First-principles data

HMnOI (Pmc21), biaxial ε∥ = -2%, (010) plane by CHGNet 0.3.0 (machine-learned potential) → energy relative to the unstrained cell 1.533 meV/atom, mean in-plane stress, positive in tension -0.719 GPa
Tl3GaAlSb5 (Imm2), -0.8% biaxial strain in the (010) plane by PET-OMat-S (machine-learned potential) → energy relative to the unstrained cell 1.024 meV/atom, mean in-plane stress, positive in tension -0.571 GPa